Computed values

- AlCl2(H2O)–OAl(OH)2(H2O) + H3O⁺(aq) (Al–O acid hydrolysis, Al2O3 cluster model), explicit solvation by 3 extra waters, 1 molar etchant, hydrolytic mechanism: LC-ωPBE-D3(BJ)/SMD//B3LYP-D4 (remark: this method missed its lab check; the change with temperature is unreliable; the metal has fewer neighbors than in many solids, so may react far more easily than its film; the metal may hold too few waters; ωB97M-V's barriers on metals are below measured ones; forms with a further bridge, which can be much lower, were left out) log10 of the Eyring rate per bond in s⁻¹ (80 °C, 1 mol/L of etchant) 8.3, log10 of the Eyring rate per bond in s⁻¹ (160 °C, 1 mol/L of etchant) 9.3
- aqueous-phase scission of the zirconium–oxygen bond in Zr(OH)3-OZr(OH)3 (a molecular model for ZrO2) by HF, pathway with the entering group first bound to the metal, at 1 M etchant with 6 more explicit waters: PBE0-D3(BJ)/SMD//B3LYP-D4 (remark: this method missed its lab check; the change with temperature is unreliable; the vibrations don't confirm a saddle; the metal has fewer neighbors than in many solids, so may react far more easily than its film; the metal may hold too few waters; ωB97M-V's barriers on metals are below measured ones; forms with a further bridge, which can be much lower, were left out) log10 of the Eyring rate per bond in s⁻¹ (80 °C, 1 mol/L of etchant) 7.1
- aqueous scission of the indium–nitrogen bond in InF2(H2O)-NHIn(OH)2(H2O) (a molecular model for InN) by HF in the presence of H3O⁺, reactants plus 3 explicit H2O, preformed etchant complex conc. 1 M, incoming group attaches to the metal first: LC-ωPBE-D3(BJ)/SMD//B3LYP-D4 (remark: this method missed its lab check; the change with temperature is unreliable; the metal has fewer neighbors than in many solids, so may react far more easily than its film; the metal may hold too few waters; ωB97M-V's barriers on metals are below measured ones; forms with a further bridge, which can be much lower, were left out) log10 of the Eyring rate per bond in s⁻¹ (80 °C, 1 mol/L of preassociated etchant) 0.2
- aqueous cleavage of the Ge-Si bond of Ge(OH)2-Si on an edge of a ten-atom cage cut from silicon and capped with H, as on a (100) face, with Si elsewhere (a cluster model of SiGe) by HF, explicit solvation by 3 further H2O, 1 mol dm⁻³ etchant, by an associative mechanism: ωB97M-V/C-PCM//B3LYP-D4 (remark: this method missed its lab check; the change with temperature is unreliable; ωB97M-V's barriers for Ge and SiGe are far above those from measured etch rates) log10 of the Eyring rate per bond in s⁻¹ (80 °C, 1 mol/L of etchant) -8.6
- attack of the HO2⁻ anion on the Si-N bond of the silicon nitride model cluster Si(NHSiH3)F2-NHSiH3 in aqueous solution, cleaving it with the O-O bond of the anion preserved, explicit solvation by 3 further H2O, 1 mol dm⁻³ etchant, by an associative mechanism: ωB97M-V/C-PCM//B3LYP-D4 (remark: this method missed its lab check; the change with temperature is unreliable; ωB97M-V's Si-N barriers are far below those from measured etch rates) log10 of the Eyring rate per bond in s⁻¹ (80 °C, 1 mol/L of etchant) 5.5
- Zn-O bond cleavage in Zn(OH)(H2O)2-OIn(OH)2(H2O) (a cluster model for In, Ga, Zn or Sn oxides such as IGZO or ITO) by aqueous HF, pathway with the entering group first bound to the metal, at 1 M etchant with 3 more explicit waters: LC-ωPBE-D3(BJ)/SMD//B3LYP-D4 (remark: this method missed its lab check; the change with temperature is unreliable; the metal has fewer neighbors than in many solids, so may react far more easily than its film; the metal may hold too few waters; ωB97M-V's barriers on metals are below measured ones; forms with a further bridge, which can be much lower, were left out) log10 of the Eyring rate per bond in s⁻¹ (80 °C, 1 mol/L of etchant) 6.9
- aqueous cleavage of the Sn-O bond of Sn(OH)3-OZn(OH)(H2O)2 (a cluster model of an oxide of In, Ga, Zn or Sn, such as IGZO or ITO) by HF with H3O⁺, reactants plus 3 explicit H2O, preformed etchant complex conc. 1 M, incoming group attaches to the metal first: LC-ωPBE-D3(BJ)/SMD//B3LYP-D4 (remark: this method missed its lab check; the change with temperature is unreliable; the metal has fewer neighbors than in many solids, so may react far more easily than its film; the metal may hold too few waters; ωB97M-V's barriers on metals are below measured ones; forms with a further bridge, which can be much lower, were left out) log10 of the Eyring rate per bond in s⁻¹ (80 °C, 1 mol/L of preassociated etchant) 7.9
- Si–Si bond cleavage in the silicon cluster model SiF3-SiF3 by HF in water, explicit solvation by 3 further H2O, 1 mol dm⁻³ etchant, by an associative mechanism: LC-ωPBE-D3(BJ)/SMD//B3LYP-D4 (remark: this method missed its lab check; the change with temperature is unreliable; rough, as its top isn't a saddle) log10 of the Eyring rate per bond in s⁻¹ (80 °C, 1 mol/L of etchant) -0.1
- Si–N bond cleavage by HF together with H3O⁺ in the silicon nitride cluster model SiH(OH)2-NHSiH3 in aqueous solution, associative mechanism, 3 additional explicit waters, preformed etchant complex at 1 mol/L: ωB97M-V/C-PCM//B3LYP-D4 (remark: this method missed its lab check; the change with temperature is unreliable; ωB97M-V's Si-N barriers are far below those from measured etch rates) log10 of the Eyring rate per bond in s⁻¹ (80 °C, 1 mol/L of preassociated etchant) 8.7
- InCl2(H2O)–SbH2 + H3O⁺(aq) (In–Sb acid hydrolysis, InSb cluster model), explicit solvation by 3 extra waters, 1 molar etchant, hydrolytic mechanism: ωB97M-V/C-PCM//B3LYP-D4 (remark: this method missed its lab check; the change with temperature is unreliable; the metal has fewer neighbors than in many solids, so may react far more easily than its film; the metal may hold too few waters; ωB97M-V's barriers on metals are below measured ones) log10 of the Eyring rate per bond in s⁻¹ (80 °C, 1 mol/L of etchant) -5.7, log10 of the Eyring rate per bond in s⁻¹ (160 °C, 1 mol/L of etchant) -4.1
- hydrolysis of the Sn–O bond in the SnO2 cluster model Sn(OH)3-OSn(OH)3 by H2O in aqueous solution, 6 extra explicit H2O, pure water, hydrolysis reaction: ωB97M-V/C-PCM//B3LYP-D4 (remark: this method missed its lab check; the change with temperature is unreliable; a structure keeps a stray imaginary mode; the metal has fewer neighbors than in many solids, so may react far more easily than its film; the metal may hold too few waters; ωB97M-V's barriers on metals are below measured ones; forms with a further bridge, which can be much lower, were left out) log10 of the Eyring rate per bond in s⁻¹ (80 °C, in pure water) 4.5, log10 of the Eyring rate per bond in s⁻¹ (160 °C, in pure water) 5.9
- Si-O cleavage by H2F3⁻(aq) in a borosilicate glass model (cluster: Si(OH)3-OB(OH)3⁻), explicit solvation by 3 further H2O, 1 mol dm⁻³ etchant, by an associative mechanism: LC-ωPBE-D3(BJ)/SMD//B3LYP-D4 (remark: this method missed its lab check; the change with temperature is unreliable; continuum solvation is poor at so high a charge) log10 of the Eyring rate per bond in s⁻¹ (80 °C, 1 mol/L of etchant) 3.4